Within DFT-r2SCAN, SrZnBr4 (I41/a) is found to have a max. principal κ_L (300 K, BTE, r2SCAN) of 0.91 W m⁻¹ K⁻¹.
Within DFT-r2SCAN, Sr3Al2N4 (Pnna) is found to have a max. principal κ_L (300 K, BTE, r2SCAN) of 5.84 W m⁻¹ K⁻¹.